Simulation summary

At the RPBE//r²SCAN+rVV10 level, the etch step (*O)3Si(NH2) + HF(g) → (*O)2SiF(NH2) + *OH (HF breaking the Si-O back bond) on α-cristobalite SiO2(101) with 4.9 NH2 per nm² (lateral cell size: 1.63 nm²) (remark: r2SCAN+rVV10 missed its lab check on barriers; a higher saddle may lie on the way; the saddle covers only a later part of the step; the surface is metastable, as it has a lower form) shows an E_act (adsorbed reactants → TS) of 1.52 eV and a transition-state energy minus the sum of the isolated reactant energies of 1.09 eV.
According to harmonic transition-state theory on RPBE//rev-vdW-DF2, the reaction Si3H8* → SiH3SiHSiH3* + H* on Si-terminated C54-TiSi2(111) precovered with 3.9 (Cp) per nm² (1.82 nm² cell) (remark: the layer has a lower arrangement that the search missed; the surface itself rearranges; the layer rearranges into a higher form than its reference, and a lower one may exist; the barrier may be too low, as DFT didn't follow the whole path) has a log10(reaction probability per collision from the gas) at 300 °C, site blocking by the layer ignored of -31.2.